Computed values

We ran r²SCAN ΔSCF on r²SCAN+rVV10 geometries on a surface Ni atom (bonded to H and 3 Si, and to Si of the adsorbate; 0.2 Å above the adsorbate-free surface's top heavy atom) beside intact adsorbed SiH2 on clean NiSi(010) slab (Miller indices referred to the Pnma cell with b shortest) (coverage 0.89 × 10¹⁴ cm⁻²) (remark: its lab check passed, but had no case like this; the thin slab distorts; the surface is metastable, as it has a lower form; at best metastable, as a reacted form is lower; a bond of the surface opens) and found that its core-level Ni 2p3/2 binding-energy shift (relative to the substrate's own line) is -0.90 eV, its initial-state part of the Ni 2p3/2 shift (relative to the substrate's own line) is -0.92 eV and its final-state (screening) part of the Ni 2p3/2 shift (relative to the substrate's own line) is 0.02 eV.